[MACE-MPA-0 (machine-learned potential)] Ni₃Pt₃FeTi [#115]: formation energy from the elements = -0.46 eV per atom
[mBJ] InSc3O6 [R3], +2% biaxial strain in the (0001) plane, other dimensions held: computed lowest direct band-gap energy E_dir = 5.340 eV
[DFT-PBE] WSe2, sheet: computed band-gap energy = 1.68 eV
[DFT (r2SCAN)] spinel CdCr2S4 [Fd-3m], spins ferromagnetic (remark: doubtful: it includes the strain energy of another functional's geometry): formation energy from the elements = -0.97 eV per atom
[DFT-PBEsol] MnSe₂O₆ [#14], +3% uniaxial strain along [001]: hole effective mass (harmonic mean over directions) = 3.082 m0, maximum local spin moment = 2.675 μ_B, strain energy per atom = 1.496 meV per atom, uniaxial stress σ (positive in tension) = 1.328 GPa
[DFT (LDA)] AlGaSc₂O₆ [#146]: computed band-gap energy = 4.85 eV
[DFT-PBEsol] TiZrHf₂O₈ [#65], +2.4% biaxial strain in the (010) plane: strain energy per atom = 22.10 meV per atom, mean in-plane stress (negative in compression) = 12.12 GPa
[DFT (r2SCAN)] Co₃Sb₄O₆F₆ [#217]: total magnetic moment per atom = 0.16 Bohr magnetons per atom
[DFT (r2SCAN)] Sn₂Pb₃S₅ [#12], +2.25% shear strain between [100] and [010]: strain energy per atom = -4.143 meV per atom, shearing stress = 0.359 GPa
[DFT-PBEsol] Ga₂S₂Te [#109], -2.4% biaxial strain in the (001) plane: electron band mass = 0.35 m0
[PET-OMAD-S (machine-learned potential)] InBGaAl₂P₅ [#160]: formation energy from the elements = -0.24 eV per atom
[PBE+U] Pt₄Mn₃SrO₁₂ [#204]: a-axis length = 7.761 Å
[CHGNet 0.3.0 (machine-learned potential)] Sn₃SSeTe [#107], +1% biaxial strain in the (100) plane: volume = 29.2 Å^3/atom
[rev-vdW-DF2] WGeSiO6 [P2], -1.6% biaxial strain in the (010) plane: volume = 16.7 Å^3/atom
[DFT (r2SCAN)] Al₁₂Mo₂NbTa [#47], -2.4% uniaxial strain along [100]: density of electronic states g(E) within roughly 0.4 eV on either side of the Fermi level = 0.321 states/eV per atom, strain energy per atom = 4.181 meV per atom, uniaxial stress σ (positive in tension) = -3.823 GPa
[DFT-PBEsol] SiGe₂N₄ [#122], -1% biaxial strain in the (001) plane: lowest optical-branch frequency at the BZ center (negative for an imaginary mode) = 166.4 cm⁻¹, direction-averaged optical dielectric constant = 5.324, zero-frequency electronic refractive index (directional average) = 2.308, optical birefringence (extraordinary minus ordinary) = 0.012
[DFT-PBEsol] NbHf₄CrN₆ [#164], -1.2% uniaxial strain along [0001]: volume = 10.6 Å^3/atom
[DFT-PBE] K4CrPtF12 [R-3m], +1% biaxial strain in the (0001) plane: maximum local spin moment = 1.605 μ_B, strain energy per atom = 0.263 meV per atom, mean in-plane stress (negative in compression) = 0.254 GPa
[MACE-MPA-0 (machine-learned potential)] TaNb2CN2 [Imm2], +3% biaxial strain in the (001) plane: strain energy per atom = 23.32 meV per atom, mean in-plane stress (negative in compression) = 10.61 GPa
[SevenNet-l3i5+D3(BJ) (machine-learned potential)] In₃ScO₆ [#155], R32 order with 50% unlike pairs: transverse acoustic velocity v_T in polycrystalline form = 3.117 km/s, Debye temperature Θ_D from the average sound velocity = 446.0 K
[DFT-PBE] cubic perovskite ZrPbO₃ (remark: doubtful): hole effective mass (harmonic mean over directions) = 1.674 m0
[HSE06@PBE] GaSBr [#59]: computed band-gap energy = 2.24 eV
[PET-MAD-S 1.6 (machine-learned potential)] NbTaAsP [#44]: volume = 16.7 Å^3/atom
[DFT-PBEsol] Pb₃Si₃P₈ [#174], on the lattice of Ge3Si3P8: density of electronic states g(E) within roughly 0.4 eV on either side of the Fermi level = 0.435 states/eV per atom